B3PW91 gives ordered Cd₀.₂₅Mg₀.₅Zn₀.₂₅S (P3m1) (P3m1 order with 10% unlike pairs) a calculated band-gap energy of 3.1 eV.